DFT results

compound  space group  case  functional  remark  average DOS within approximately ±0.4 eV of the Fermi level [states/eV per atom]
Pt4TiS3Se7  Cm, #8  substitutional antimony on the selenium site (site 5 of 7), 7.14% Sb-doped  r²SCAN+D3(BJ)  -  0.167
Pd6BaGe4  P-6m2, #187  -  PBEsol  -  0.440
β′-Mg9Si5  -  substitutional silver on the magnesium site (4-fold site), 1 out of 18  PBEsol  -  0.216
Cu3SbSe4  Pmn2_1, #31  substitutional bismuth on the selenium site (site 1 of 3), 1 out of 16  r2SCAN  -  0.417
HfTiW14  Cmmm  neutral W vacancy (site 5 of 6), 32-atom cell  HSE06  -  0.460
ZnCuHfMg  F-43m, #216  -  PBEsol  doubtful  0.370
GaRh2Hf  I4/mmm, #139  -  LDA  -  0.303
Ir3Ru3W2  P-6m2, #187  neutral iridium vacancy, 24-site supercell  mBEEF  -  0.644